compound  symmetry  system  method  remark  highest thermodynamically stable charge state [e]  lowest stable charge state [e]
alpha-SnO  P4/nmm  Mo on Sn's site  DD-RSH-CAM  a charge may not be stable; this method missed its lab check  1  0.00